Calculated properties

calcite LuBO3(10-14) slab (space group R-3c, No. 167) by r²SCAN => surface energy 0.99 J/m2
Ta2NbB2(310) slab (space group Cmmm, No. 65) by r²SCAN => surface energy 3.50 J/m2
ScAlO3(10-11) slab (space group R3m, No. 160) by r²SCAN (remark: may be polar) => surface energy 1.88 J/m2
cubic Laves phase HfCo2(331) slab by r²SCAN => surface energy 2.57 J/m2
Zn4Ga5Al3O16(111) slab (space group Pmma, No. 51) by r²SCAN (remark: may be polar) => surface energy 1.70 J/m2
Pt2Mo-type MoNi2 (space group Immm), (051) surface, no spin by r²SCAN => surface energy 2.92 J/m2
ordered SnTe0.5Se0.5(012) slab (space group Pmc2_1, No. 26) by r2SCAN+rVV10 => surface energy 0.34 J/m2
orthorhombic LaLuO3(100) slab by r²SCAN => surface energy 1.18 J/m2
Sr5Cu2O8(211) slab (space group I4/mmm, No. 139) by r2SCAN+U => surface energy 1.07 J/m2
HgGeS(102) slab (space group P2_1/m, No. 11) by r2SCAN+rVV10 => surface energy 0.26 J/m2
RbTlNb2Mo2O12(11-26) slab (space group R3m, No. 160) by r²SCAN => surface energy 0.29 J/m2
CuAgP4(100) slab (space group P2_1, No. 4) by r²SCAN => surface energy 0.40 J/m2
LiBF4 (space group Cmcm), (111) surface by r2SCAN+rVV10 => surface energy 0.36 J/m2
Ca4ZrTi3Si4O20 (space group P-1), (11-2) surface by r²SCAN => surface energy 0.80 J/m2
β-Ga2Se3(100) slab by r²SCAN (remark: may be polar) => surface energy 0.47 J/m2
Ga4SbAs3 (space group P-43m), (310) surface by r2SCAN+rVV10 => surface energy 0.90 J/m2
Pt2GeP2S(110) slab (space group Pca2_1, No. 29) by r²SCAN => surface energy 1.58 J/m2
GdAu3O6 (space group I41/a), (001) surface by r²SCAN => surface energy 1.39 J/m2
HgCd2(110) slab (space group I4/mmm, No. 139) by r2SCAN+rVV10 => surface energy 0.52 J/m2
Hf2Mo3Si (space group P63/mmc), (20-23) surface by r²SCAN => surface energy 2.63 J/m2
TlAgZn2As2S6(101) slab (space group I222, No. 23) by r²SCAN (remark: perhaps lowered by a distortion) => surface energy 0.39 J/m2
HfS(10-12) slab (space group P6_3/mmc, No. 194) by r²SCAN (remark: perhaps lowered by a distortion) => surface energy 0.95 J/m2
CrThAsO6(11-22) slab (space group P-31c, No. 163) by r2SCAN+U => surface energy 1.40 J/m2
CuAu2TaTe4(10-11) slab (space group P3_1, No. 144) by r²SCAN (remark: may be polar) => surface energy 0.41 J/m2